a TiWO4(101) slab (P21/m, #11) was studied in DFT (r2SCAN), where its surface energy equals 0.78 J/m².